We ran PBEsol on the (001) surface of VSnS₄ (space group P2₁/c) (12.4 Å thick) and found that its surface energy is 0.4 J/m2.